ScZr2As (Cmcm), Si substituting for As, 1 in 6 by DFT-r2SCAN → density of states within about 0.4 eV of the Fermi energy 0.820 states/eV per atom
(100) PdNi2 surface (Immm), 6.5 Å film by DFT (LDA) → computed Eg 0.0 eV
Mg5PdAg4, film with its surfaces parallel to the (101) planes, about 13 Å thick ({510} on the underlying cubic axes), with Li for the outermost Ag by DFT-PBEsol → average nearest-neighbour interatomic distance 2.784 Å, thickness excluding van der Waals radii 12.87 Å, nearest-neighbour distance from a substitution site to the rest of the slab 2.915 Å
Ta3GaC (Cmcm) by HISS → density of states within about 0.4 eV of the Fermi energy 0.276 states/eV per atom
ScZrTaO6 (P42nm) by DFT-PBEsol → computed Eg 3.3 eV
Zr3Ta4C7 (C2/m), Sc_Zr (site 1 of 2), 1 in 9 by DFT-HSE06 → ΔE_sub 0.0 eV
Sc2Sb2STe5, 2D sheet by DFT-PBEsol (remark: doubtful) → ionization potential 5.1 eV
Sc5AgSe4S4 (Imm2) by DFT-PBEsol → average volume per atom 23 Å3/atom